Computed values

## LuInGa [P-6m2]
PBEsol results
lowest optical phonon at the zone centre (negative if imaginary): 10.74 cm⁻¹

## Ta3WCo2 [Fmm2]
PBEsol results
bulk modulus: 260 GPa

## Hf3S5Te [P3m1]
vdW-DF3-opt1 results
density of states within about 0.2 eV of the Fermi level: 0.207 states/eV per atom

## Cd4Al3GaAs4O4 [P1]
PBEsol results
calculated band gap: 0.23 eV

## dititanium carbide [P-3m1]
HSE06 results
remark: doubtful: it includes the strain energy of another functional's geometry
formation energy: -0.75 eV/atom

## Li2CaSe2 [P-3m1]
PET-OMat-S (machine-learned potential) results
shear modulus (Hill average): 28.30 GPa
Young's modulus (Hill average): 68.81 GPa
elastic constant C11: 77.19 GPa
elastic constant C12: 21.50 GPa
elastic constant C13: 22.72 GPa
elastic constant C33: 75.00 GPa

## Au3Cu [Pm-3m], -4.5% uniaxial strain along [111]
r²SCAN results
remark: without LO-TO splitting
highest zone-center phonon: 171 cm-1

## InScO3 [R32]
mBJ results
electron effective mass: 0.48 m_e

## KNa2ZnH5 [Immm], -0.5% biaxial strain in the (001) plane
WC results
volume: 12.8 Å³/atom

## Au2Ag3 [C2/m]
r2SCAN+D3(BJ)+SOC results
remark: doubtful: it includes the strain energy of another functional's geometry
formation energy: -0.06 eV/atom

## AuAlS2 [R-3m]
AM05 results
volume: 19.3 Å³/atom

## Rb2Cu2OSe [Amm2]
PBEsol results
lowest optical phonon at the zone centre (negative if imaginary): -27.18 cm⁻¹

## BaSrSe2O8 [R-3]
HISS+SOC results
electron effective mass: 0.49 m_e

## Sc6WO12 [R-3]
r2SCAN+D3(BJ)-ATM results
mean electronic relative permittivity: 4.814
long-wavelength refractive index (mean over directions): 2.194
birefringence (extraordinary less ordinary index): -0.051

## Cs4BaSr3Bi4 [I-42m]
HSE06 results
calculated smallest direct gap: 1.222 eV

## Nb5Mo [Cmmm]
HSE06 results
formation energy: -0.04 eV/atom